First-principles data

r2SCAN+rVV10 run on one K atom on suspended single-layer 1T-HfS₂ with a closest-spaced pair of V_S, one per face, at the top of the penetration barrier finished: magnitude of z relative to the sheet midplane = 0.80 Å, net atomic charge of K from Bader analysis = 0.80 e, Hirshfeld atomic spin moment, K = 0.01 μB, total spin magnetic moment = 1 μB, shortest K–S interatomic distance = 3.00 Å, shortest K–Hf interatomic distance = 3.56 Å
r2SCAN+rVV10 run on Au adatom on suspended single-layer 1H-MoS₂ with a single Re_Mo substitution, at its landing site (remark: this method missed its lab check) finished: magnitude of z relative to the sheet midplane = 3.57 Å
r2SCAN+rVV10 run on lone vanadium adatom on suspended monolayer graphene with a single C vacancy whose 3 bordering atoms are all nitrogen substitutionals, at the top of the penetration barrier finished: magnitude of z relative to the sheet midplane = 0.29 Å, net atomic charge of V from Bader analysis = 1.50 e, Hirshfeld atomic spin moment, V = 1.93 μB, total spin magnetic moment = 2 μB, shortest V–N interatomic distance = 1.75 Å, shortest V–C interatomic distance = 2.35 Å
r2SCAN+rVV10 run on one Zn atom on a free-standing pristine ZrS₂ monolayer with the octahedral 1T structure, at the top of the penetration barrier finished: magnitude of z relative to the sheet midplane = 0.03 Å, net atomic charge of Zn from Bader analysis = 0.68 e, shortest Zn–S interatomic distance = 2.16 Å, shortest Zn–Zr interatomic distance = 2.56 Å, sheet deformation energy = 3.66 eV
r2SCAN+rVV10 run on one Sr atom on free-standing monolayer h-BN with a four-atom hole (one N and its three neighbours), where it lands (remark: this method missed its lab check) finished: magnitude of z relative to the sheet midplane = 0.53 Å
r2SCAN+rVV10 run on one Bi atom on free-standing pristine monolayer 1T-TiS2, at the transition state for passing through finished: magnitude of z relative to the sheet midplane = 1.19 Å, net atomic charge of Bi from Bader analysis = 0.69 e, shortest Bi–S interatomic distance = 2.55 Å, shortest Bi–Ti interatomic distance = 2.68 Å, sheet deformation energy = 5.17 eV
r2SCAN+rVV10 run on lone cobalt adatom on suspended monolayer graphene with a single C vacancy whose 3 bordering atoms are all nitrogen substitutionals, at its landing site (remark: this method missed its lab check) finished: magnitude of z relative to the sheet midplane = 1.13 Å
r2SCAN+rVV10 run on one Mo atom on suspended single-layer 1T-TiS₂ with a closest-spaced pair of V_S, one per face, at the top of the penetration barrier finished: magnitude of z relative to the sheet midplane = 0.74 Å, net atomic charge of Mo from Bader analysis = 0.61 e, Hirshfeld atomic spin moment, Mo = 1.84 μB, total spin magnetic moment = 4 μB, shortest Mo–S interatomic distance = 2.46 Å, shortest Mo–Ti interatomic distance = 2.51 Å
r2SCAN+rVV10 run on W adatom on suspended single-layer 1H-MoS₂ with a single Nb_Mo substitution, at the top of the penetration barrier (remark: the path crosses beside the opening) finished: magnitude of z relative to the sheet midplane = 0.04 Å, net atomic charge of W from Bader analysis = 1.20 e, Hirshfeld atomic spin moment, W = 0.02 μB, total spin magnetic moment = 1 μB, shortest W–S interatomic distance = 2.32 Å, shortest W–Mo interatomic distance = 2.43 Å
r2SCAN+rVV10 run on one Co atom on a free-standing pristine HfSe₂ monolayer with the octahedral 1T structure, at its landing site (remark: this method missed its lab check) finished: magnitude of z relative to the sheet midplane = 1.91 Å
r2SCAN+rVV10 run on single Sn atom on suspended 1H-MoS₂ monolayer with three S-column vacancies surrounding a single ring, at its landing site (remark: this method missed its lab check) finished: magnitude of z relative to the sheet midplane = 2.41 Å
r2SCAN+rVV10 run on single V atom on freestanding 1H-MoS₂ monolayer with an S divacancy formed by removing the top and bottom S atoms of one column, at its landing site (remark: this method missed its lab check) finished: magnitude of z relative to the sheet midplane = 1.86 Å
r2SCAN+rVV10 run on W adatom on freestanding perfect graphene, biaxially stretched by 6%, at its landing site (remark: this method missed its lab check) finished: magnitude of z relative to the sheet midplane = 1.05 Å
r2SCAN+rVV10 run on one Ir atom on free-standing monolayer 1H-MoS2 with two neighbouring empty S columns, where it lands (remark: this method missed its lab check) finished: magnitude of z relative to the sheet midplane = 1.41 Å
r2SCAN+rVV10 run on one Ir atom on free-standing graphene with a four-atom hole (one C and its three neighbours) whose 6 rim atoms each carry one H, where it lands (remark: this method missed its lab check) finished: magnitude of z relative to the sheet midplane = 1.30 Å
r2SCAN+rVV10 run on Al adatom on a free-standing 1H-MoS₂ monolayer with a V_S2 column vacancy (top and bottom S of the same column missing), at its landing site (remark: this method missed its lab check) finished: magnitude of z relative to the sheet midplane = 2.08 Å